First-principles data

r2SCAN meta-GGA predicts that Cl incorporated on the O sublattice (site 2 of 2) in Y3VO6 [R-3] (1 in 24) (remark: doubtful) has a substitution energy of 2.85 eV.
r2SCAN+rVV10 gives W incorporated on the Mg sublattice in akimotoite (MgSiO3) (1 in 14) (remark: doubtful: the run may have ended in a false, metastable or unconverged electronic or spin state) a substitution energy of 8.62 eV.
DFT-LDA gives Mn incorporated on the Ni sublattice in Sc3Ni2Ga [P4/mmm] (1 in 8) (remark: doubtful: it includes the strain energy of another functional's geometry) a substitution energy of 1.17 eV.
HSE06 hybrid DFT predicts that O incorporated on the N sublattice in Mg3AuN [Pm-3m] (1 in 8) (remark: doubtful) has a substitution energy of -3.29 eV.
r2SCAN meta-GGA predicts that Ir substituting for Pt in ZrPt2Ag [I4/mmm] (1 in 16) has a substitution energy of 0.66 eV.
HSE06 hybrid DFT gives Na substituting for Sc in wolframite-type ScNbO4 [P2/c] (1 in 4) a substitution energy of 9.79 eV.
PET-OMAD-S (machine-learned potential) gives Au substituting for Cu (site 1 of 2) in SrCu3 [R-3m] (1 in 24) a substitution energy of -0.73 eV.
MACE-MPA-0+D3(BJ) (machine-learned potential) predicts that Bi incorporated on the Te sublattice in InGa3TeSe3 [P3m1] (1 in 4) has a substitution energy of 1.13 eV.